[DFT-r2SCAN] amorphous oxide with a metal composition of In:Ga:Zn = 2:1:2, O atom (bonded to 1 In, 1 Ga and 1 Zn; 2.78 Å from the defect) at an O vacancy holding two H (charge 0; as two H on metals; the missing O was bonded to 2 In and 1 Zn; nearest metals Zn at 2.0 Å, In at 2.1 Å, Zn at 2.9 Å, In at 3.1 Å and Zn at 3.4 Å) (remark: not checked against measurements; a learned potential made the glass; includes a lasting rearrangement of the glass; with the core hole its sign may differ): initial-state O 1s binding-energy shift (relative to its element's mean in the defect-free film) = -0.61 eV, initial-state O 1s binding-energy shift (relative to the same atom without the defect) = -0.19 eV
[LAK on r2SCAN geometries] amorphous oxide with a metal composition of In:Ga:Zn = 3:1:1, In atom (bonded to 5 O; 3.86 Å from the defect) at an O vacancy holding two H (charge 0; as two H on metals; the missing O was bonded to 2 In and 1 Ga; nearest metals In at 1.8 Å, Ga at 2.0 Å, In at 2.9 Å, Zn at 3.1 Å and In at 3.3 Å) (remark: such values missed their lab check, which had only other elements; a learned potential made the glass; includes a lasting rearrangement of the glass): quadrupole coupling C_Q of ¹¹⁵In = 311 MHz
[DFT-r2SCAN] α-quartz GeO2 [P3121], Al on Ge's site next to N on O's site, charge +1, C1 symmetry, local vibrational mode: the 2nd highest of 5 found about its light atoms, in a phonon gap (remark: its lab check passed, but had no case like this): harmonic wavenumber = 701 cm-1, harmonic wavenumber (¹⁵N in place of ¹⁴N at the defect's N) = 683 cm-1
[DFT-HSE06] amorphous In3GaZn2O8 capped with amorphous Al2O3, Zn atom (bonded to 4 O at 1.93 to 2.02 Å; 3.1 Å from the defect's centre; 0.5 Å into the amorphous In3GaZn2O8 from the interface) at an O vacancy with added NH (charge +6; 0.6 Å into the amorphous In3GaZn2O8 from the interface) in a stack (remark: one small model of the interface; includes a wider rearrangement of the stack; an unsure alignment; atoms move off their sites; the passivant doesn't stay bonded at the defect): intrinsic-atomic-orbital (IAO) charge of Zn (ground state) = 1.56 e
[ωB97M-V//ωB97X-D3(BJ)] gas-phase protolysis MoH2Cp2 + HBr → MoHCp2Br + H2 (remark: this method missed its lab check on activation energies): activation enthalpy at 298 K (from separated reactants, singlet path) = 82.0 kJ/mol
[DFT-r2SCAN] amorphous In-Ga-Zn oxide (In:Ga:Zn = 1:2:1), Ga atom (bonded to 4 O at 1.82 to 1.93 Å) (the lower in coupling of 2 such), defect-free, quenched sample 7 (remark: such values missed their lab check; a learned potential made the glass): quadrupole coupling C_Q of ⁷¹Ga = -11.0 MHz, field-gradient asymmetry η = 0.28
[DFT-HSE06] germanium (Ge), nitrogen-carbon pair (N_{Ge}–C_{Ge}), at the measured lattice, charge 0, spin 1/2, about C3v symmetry, nucleus: Ge with 4 Ge at 2.44 to 2.45 Å, 6.4 Å from the atom with the most spin, mean of 3 alike: net spin on the atom (in its Voronoi cell) = 0.007 electrons, net s spin on the atom (in its PAW sphere) = 0.001 electrons, net p spin on the atom (in its PAW sphere) = 0.004 electrons
[r2SCAN+rVV10] fluorinated (111)-oriented slab of bixbyite In2O3 with 3.4 × 10¹⁴ fluorine atoms per cm², ligand transfer F* + Hacac → acac* + HF, which hands acac to a top In atom (originally bonded to 3 O and 3 F), 1.78 nm² cell (remark: this method missed its lab check on barriers; a barrierless path may exist; a higher saddle may lie on the way; a more strongly bound state lies off this path; no saddle was found; the barrier may be largely the molecule's release from another site; the ligand ends on another atom; the reagent may bind far more strongly at the surface's O): overall barrier (largest rise from any state to a later one, desorption included) = 0.73 eV
[HSE06 on r2SCAN geometries] non-crystalline Ga2O3, O atom (bonded to 3 Ga at 1.83 to 2.16 Å), defect-free, quenched sample 5 (remark: such values missed their lab check; a learned potential made the glass): quadrupole coupling C_Q of ¹⁷O = 6.27 MHz
[RPBE] substitutional Ni on Ti sites at the (131) twin boundary in C54 TiSi2, 1.37 solute atoms per nm², with a the shortest axis and c the longest (remark: not checked against measurements): segregation energy from the same sort of site in bulk TiSi2 (negative if bound) (most stable site) = -0.72 eV
[LAK ΔSCF on r2SCAN geometries] m-phase ZrO2(010) film between TiN(001) contacts with 5.5 added oxygen atoms per square nanometer, added Mg atom (bonded to 5 O at 1.99 to 2.19 Å; 3.2 Å into the monoclinic ZrO2(010) from the electrode's outer plane) at Mg on Zr's site (3.2 Å into the monoclinic ZrO2(010) from the electrode's outer plane) in a stack (remark: atoms' shifts narrowly missed their lab check; one small model of the interface; includes a wider rearrangement of the stack; the oxide's binding energies are probably too high): core-level Mg 2p binding energy (from the Fermi level, calibrated to one measured line) = 50.34 eV
[ωB97M-V/SMD//B3LYP-D4 with 12 explicit outer waters] ligand substitution in aqueous medium ([Pt(OH)4(H2O)2] + C2H2O4 ⇄ [Pt(C2O4)(OH)2(H2O)2] + 2 H2O), ligand, in any protonation state: oxalate (remark: not checked against measurements, and ωB97M-V/SMD's mean absolute error on binding constants is 2.5 log units): log10 of the equilibrium constant at 25 °C = 7.2, standard Gibbs energy of reaction at 25 °C = -41.3 kJ/mol
[harmonic transition-state theory on RPBE//rev-vdW-DF2] reaction Hf(NH2)(Cp)* + H* → Hf(NH2)* + CpH* on Hf/N-terminated HfN(100) (remark: close to its periodic image, so may depend on the cell's size; a lower minimum lies just before the saddle; only an estimate, as no saddle converged): log10 of the forward rate constant in s⁻¹ (200 °C, per site at unit coverages) = -11.3, log10 of the forward rate constant in s⁻¹ (300 °C, per site at unit coverages) = -7.2, log10 of the forward rate constant in s⁻¹ (400 °C, per site at unit coverages) = -4.2
[DFT-HSE06] 2H-molybdenum ditelluride [P63/mmc, No. 194], molybdenum-site cerium (Ce_{Mo}), with the pure elements as reservoirs (remark: a hybrid suits this metal reservoir poorly; not checked against measurements): formation energy with Fermi level at valence band top (charge 0) = -0.86 eV, formation energy with Fermi level at valence band top (charge -1) = -0.58 eV, formation energy with Fermi level at valence band top (charge -2) = 0.05 eV
[ωB97M-V/SMD//B3LYP-D4] wet-etch step in which aqueous F⁻ breaks the In-N bond of the InN cluster model In(NH2)2(NH3)-NHIn(NH2)2(NH3), 3 further explicit waters, etchant at 1 mol/L, a path on which the metal first binds the new group (remark: this method missed its lab check; the metal has fewer neighbors than in many solids, so may react far more easily than its film; the metal may hold too few waters; ωB97M-V's barriers on metals are below measured ones; forms with a further bridge, which can be much lower, were left out): Gibbs energy barrier at 25 °C (largest rise from the reactants or any minimum reached first) = 43.3 kJ/mol, log10 of the Eyring rate per bond in s⁻¹ (25 °C, 1 mol/L of etchant) = 5.2
[HSE06 on r2SCAN geometries] Ga-Zn-O in the amorphous phase (Ga:Zn at. ratio 1:1), Ga atom (bonded to 4 O; to 5 O without the defect; 2.10 Å from the defect) at an O vacancy holding one H (charge +1; as H on metal; the missing O was bonded to 1 Ga and 3 Zn; nearest metals Zn at 2.0 Å, Zn at 2.0 Å, Ga at 2.1 Å, Zn at 2.1 Å and Ga at 3.2 Å) (remark: such values missed their lab check; a learned potential made the glass): quadrupole coupling C_Q of ⁷¹Ga = -21.5 MHz